Relaxed structures from a DFT study of acac adsorbed on Al-terminated θ-CuAl2(001) precovered with 10.9 Al per nm²

They can include metastable forms and reference structures, such as a clean host or a free molecule. Learned potentials proposed many of the starting structures, and made any amorphous part.

A slab (Al100C5Cu30H7O2), relaxed in rev-vdW-DF2 with the first 60 atoms held:
144
Lattice="13.5152 0 0 0 13.5152 0 0 0 27.5" pbc="T T F"
Al 2.275 0.068 6
Al 5.474 0.428 6
Al 13.447 2.275 6
Al 3.131 2.635 6
Al 7.681 2.771 6
Al 10.88 3.131 6
Al 5.338 4.978 6
Al 8.537 5.338 6
Al 13.087 5.474 6
Al 2.771 5.834 6
Al 10.744 7.681 6
Al 0.428 8.041 6
Al 4.978 8.177 6
Al 8.177 8.537 6
Al 2.635 10.384 6
Al 5.834 10.744 6
Al 10.384 10.88 6
Al 0.068 11.24 6
Al 8.041 13.087 6
Al 11.24 13.447 6
Cu 0 0 7.218
Cu 9.461 1.352 7.218
Cu 5.406 2.703 7.218
Cu 1.352 4.055 7.218
Cu 10.812 5.406 7.218
Cu 6.758 6.758 7.218
Cu 2.703 8.109 7.218
Cu 12.164 9.461 7.218
Cu 8.109 10.812 7.218
Cu 4.055 12.164 7.218
Al 3.987 0.924 8.435
Al 7.186 1.284 8.435
Al 11.736 1.419 8.435
Al 1.419 1.779 8.435
Al 9.393 3.627 8.435
Al 12.591 3.987 8.435
Al 3.627 4.122 8.435
Al 6.826 4.482 8.435
Al 1.284 6.33 8.435
Al 4.482 6.69 8.435
Al 9.033 6.826 8.435
Al 12.232 7.186 8.435
Al 6.69 9.033 8.435
Al 9.889 9.393 8.435
Al 0.924 9.529 8.435
Al 4.122 9.889 8.435
Al 12.096 11.736 8.435
Al 1.779 12.096 8.435
Al 6.33 12.232 8.435
Al 9.529 12.591 8.435
Cu 0 0 9.653
Cu 9.461 1.352 9.653
Cu 5.406 2.703 9.653
Cu 1.352 4.055 9.653
Cu 10.812 5.406 9.653
Cu 6.758 6.758 9.653
Cu 2.703 8.109 9.653
Cu 12.164 9.461 9.653
Cu 8.109 10.812 9.653
Cu 4.055 12.164 9.653
Al 2.283 0.041 10.805
Al 5.485 0.413 10.814
Al 13.452 2.28 10.834
Al 3.156 2.608 10.775
Al 10.87 3.151 10.847
Al 5.331 4.984 10.81
Al 8.541 5.324 10.844
Al 13.108 5.468 10.779
Al 10.747 7.668 10.823
Al 0.433 8.017 10.782
Al 5.003 8.201 10.815
Al 8.162 8.516 10.842
Al 2.599 10.386 10.822
Al 10.398 10.923 10.807
Al 8.007 13.099 10.83
Al 11.25 13.462 10.845
Al 7.673 2.748 10.889
Al 2.764 5.85 10.864
Al 5.852 10.771 10.867
Al 0.028 11.249 10.884
Cu 9.444 1.359 12.148
Cu 5.42 2.697 12.107
Cu 1.409 4.026 12.111
Cu 6.771 6.728 12.065
Cu 2.725 8.109 12.115
Cu 12.135 9.463 12.123
Cu 8.076 10.793 12.147
Cu 4.037 12.138 12.117
Cu 0.014 0.023 12.151
Cu 10.826 5.438 12.166
Al 1.697 1.682 12.966
Al 3.678 4.196 13.03
Al 12.533 7.081 12.984
Al 9.844 9.3 12.955
Al 4.26 9.844 13.031
Al 11.774 1.527 13.067
Al 12.697 4.041 13.092
Al 6.822 4.5 13.123
Al 0.87 9.409 13.123
Al 1.694 11.986 13.105
Al 9.544 12.587 13.05
Al 4.238 0.834 13.216
Al 9.39 3.655 13.178
Al 4.572 6.726 13.154
Al 8.948 6.708 13.242
Al 7.164 1.279 13.311
Al 6.786 8.843 13.313
Al 12.11 11.788 13.275
Al 6.316 12.252 13.285
Al 1.508 6.206 13.383
Al 12.069 9.309 14.743
Al 11.015 5.347 14.825
Al 2.791 8.186 14.788
Al 8.225 10.765 14.817
Al 3.823 12.123 14.833
Al 0.131 0.374 14.874
Al 9.607 1.433 14.888
Al 5.175 2.874 14.891
Al 1.376 3.663 14.891
Al 2.808 1.257 15.438
Al 12.137 2.824 15.401
Al 7.809 3.477 15.438
Al 3.446 5.469 15.43
Al 9.303 8.352 15.362
Al 5.563 10.12 15.421
Al 1.591 10.517 15.464
Al 7.503 6.118 15.572
Al 10.341 12.388 15.563
Al 5.251 7.486 15.737
H 0.046 7.031 15.864
O 11.072 8.144 15.874
Al 12.775 11.598 15.997
C 11.446 6.763 16.359
C 12.921 6.782 16.724
O 8.594 7.281 16.708
H 13.231 5.788 17.087
H 13.108 7.519 17.528
C 10.639 6.436 17.567
C 9.333 6.695 17.743
H 11.169 5.952 18.391
H 7.668 5.746 18.698
C 8.517 6.405 18.953
H 8.092 7.334 19.366
H 9.121 5.913 19.726

A slab (Al100Cu30), relaxed in rev-vdW-DF2 with the first 60 atoms held:
130
Lattice="13.5152 0 0 0 13.5152 0 0 0 27.5" pbc="T T F"
Al 2.275 0.068 6
Al 5.474 0.428 6
Al 13.447 2.275 6
Al 3.131 2.635 6
Al 7.681 2.771 6
Al 10.88 3.131 6
Al 5.338 4.978 6
Al 8.537 5.338 6
Al 13.087 5.474 6
Al 2.771 5.834 6
Al 10.744 7.681 6
Al 0.428 8.041 6
Al 4.978 8.177 6
Al 8.177 8.537 6
Al 2.635 10.384 6
Al 5.834 10.744 6
Al 10.384 10.88 6
Al 0.068 11.24 6
Al 8.041 13.087 6
Al 11.24 13.447 6
Cu 0 0 7.218
Cu 9.461 1.352 7.218
Cu 5.406 2.703 7.218
Cu 1.352 4.055 7.218
Cu 10.812 5.406 7.218
Cu 6.758 6.758 7.218
Cu 2.703 8.109 7.218
Cu 12.164 9.461 7.218
Cu 8.109 10.812 7.218
Cu 4.055 12.164 7.218
Al 3.987 0.924 8.435
Al 7.186 1.284 8.435
Al 11.736 1.419 8.435
Al 1.419 1.779 8.435
Al 9.393 3.627 8.435
Al 12.591 3.987 8.435
Al 3.627 4.122 8.435
Al 6.826 4.482 8.435
Al 1.284 6.33 8.435
Al 4.482 6.69 8.435
Al 9.033 6.826 8.435
Al 12.232 7.186 8.435
Al 6.69 9.033 8.435
Al 9.889 9.393 8.435
Al 0.924 9.529 8.435
Al 4.122 9.889 8.435
Al 12.096 11.736 8.435
Al 1.779 12.096 8.435
Al 6.33 12.232 8.435
Al 9.529 12.591 8.435
Cu 0 0 9.653
Cu 9.461 1.352 9.653
Cu 5.406 2.703 9.653
Cu 1.352 4.055 9.653
Cu 10.812 5.406 9.653
Cu 6.758 6.758 9.653
Cu 2.703 8.109 9.653
Cu 12.164 9.461 9.653
Cu 8.109 10.812 9.653
Cu 4.055 12.164 9.653
Al 2.29 0.113 10.806
Al 5.5 0.405 10.802
Al 7.663 2.725 10.846
Al 10.908 3.119 10.807
Al 5.307 4.993 10.805
Al 8.504 5.299 10.778
Al 13.107 5.48 10.794
Al 10.78 7.663 10.823
Al 0.426 8.024 10.825
Al 8.162 8.522 10.817
Al 2.627 10.378 10.82
Al 10.395 10.901 10.802
Al 8.028 13.093 10.805
Al 11.245 13.454 10.835
Al 13.477 2.271 10.867
Al 3.15 2.678 10.858
Al 2.759 5.845 10.901
Al 4.979 8.155 10.895
Al 5.838 10.732 10.882
Al 0.031 11.24 10.854
Cu 9.469 1.368 12.128
Cu 5.411 2.672 12.112
Cu 1.392 4.057 12.108
Cu 10.812 5.382 12.103
Cu 6.743 6.75 12.118
Cu 2.709 8.118 12.141
Cu 12.15 9.438 12.109
Cu 8.111 10.796 12.118
Cu 4.071 12.14 12.121
Cu 13.498 13.507 12.143
Al 3.986 0.906 13.04
Al 9.287 3.673 13.013
Al 9.047 6.827 13.001
Al 9.858 9.312 12.996
Al 1.759 12.012 12.993
Al 11.758 1.469 13.141
Al 12.622 4.045 13.072
Al 6.753 4.505 13.096
Al 12.327 7.078 13.131
Al 0.868 9.504 13.128
Al 9.502 12.616 13.059
Al 7.183 1.153 13.168
Al 1.424 1.776 13.208
Al 4.197 9.862 13.18
Al 12.027 11.675 13.226
Al 3.663 4.123 13.282
Al 1.347 6.318 13.31
Al 4.497 6.638 13.253
Al 6.794 8.98 13.27
Al 6.362 12.19 13.255
Al 11.967 9.193 14.747
Al 0.029 13.367 14.72
Al 9.535 1.528 14.843
Al 5.608 2.693 14.788
Al 1.304 4.089 14.77
Al 10.638 5.387 14.843
Al 2.575 8.193 14.83
Al 3.868 12.331 14.805
Al 8.453 10.75 14.887
Al 7.133 6.553 14.97
Al 3.17 1.839 15.398
Al 11.957 3.036 15.438
Al 8.052 3.911 15.404
Al 9.504 8.03 15.371
Al 1.643 10.8 15.391
Al 5.135 8.204 15.495
Al 5.848 10.647 15.494
Al 10.523 12.586 15.485
Al 0.708 1.897 16.204
Al 12.664 11.268 16.16
